First-principles data

We ran r2SCAN on Ca2AlGaSb2O10 in C2 and found that its static k value is 11.8.

When GaO in Imm2 is calculated with PBEsol, the static k value is 8.3.

We ran r2SCAN on tetragonal Mg2CdZnTe4 in P-4m2 and found that its static k value is 8.9.

We ran r2SCAN on orthorhombic BaCaBi2O4I2 in Amm2 (+1% biaxial strain in the (001) plane) and found that its static k value is 15.1.

When hexagonal NaAlAsH in P6_3mc (at 3 GPa) is calculated with PBEsol, the static k value is 10.2.

We ran r2SCAN on zinc-blende aluminum antimonide (-0.75% biaxial strain in the (110) plane) and found that its static k value is 11.4. Experimentally, unstrained AlSb (zincblende, F-43m) has a static permittivity of 11.

We ran r2SCAN on monoclinic Mg3Zn3S2Te4 in Cm and found that its static k value is 8.9.

When cubic Cs2LiAlCl6 in Fm-3m (at 1.5 GPa) is calculated with r2SCAN (remark: doubtful: two programs disagree under PBEsol), the static k value is 11.8.

We ran r2SCAN on monoclinic MgCdH2O2F2 in Pm and found that its static k value is 7.0.

When monoclinic ordered CdBr1.5Cl1.5 in C2 (at 1.5 GPa) is calculated with r2SCAN, the static k value is 8.1.

When Be2ZnHgSe4 in I-4 is calculated with PBEsol, the static k value is 11.5.

When trigonal SrZrSeO6 in P312 (on the lattice of SrZrTeO6) is calculated with r2SCAN, the static k value is 14.0.